First-principles data

r²SCAN predicts that La4RuIr (space group C2/c) has a mean atomic volume of 31 Å³ per atom. r²SCAN gives Nb2VFe (space group P4/mmm, No. 123) an ε2 at 0.5 eV excluding the intraband (Drude) term of 122, an ε2 at 0.75 eV excluding the intraband (Drude) term of 77, an ε2 at 1 eV excluding the intraband (Drude) term of 46, an ε2 at 1.25 eV excluding the intraband (Drude) term of 41, an ε2 at 1.5 eV excluding the intraband (Drude) term of 35 and an ε2 at 2 eV excluding the intraband (Drude) term of 30. r²SCAN gives RbVOF4 (space group P21/c, No. 14) an enthalpy of formation of -3.1 eV/atom. r²SCAN predicts that Zr4O (space group Pm-3m, No. 221) has an ε2 at 3 eV excluding the intraband (Drude) term of 11 and an ε2 at 5 eV excluding the intraband (Drude) term of 6.7. r2SCAN+rVV10 predicts that BiSbO3 (space group R-3, No. 148) has an unsigned quadrupole coupling constant (QCC) of Sb of 549 MHz, a max. NQR freq. (Sb) of 165 MHz, a main component Vzz of the EFG tensor at O of -5.71 ×10²¹ V/m², an O quadrupolar asymmetry parameter ηQ of 0.72, an unsigned quadrupole coupling constant (QCC) of O of 3.53 MHz and a max. NQR freq. (O) of 0.978 MHz. r²SCAN predicts that NaLi2AsS4 (space group Pmn21) has a ΔE(VB1–VB2) of 0.12 eV. r2SCAN+U predicts that CuMn3Cr2(PO4)6 (space group P1, No. 1) has a magnetic moment of 0.1 μB/atom. r2SCAN+rVV10 gives KTlAgCl4 (space group Cmcm, No. 63) a R(450 nm) of 6 %, a R(550 nm) of 3 %, a R(633 nm) of 9 % and a R(650 nm) of 8 %.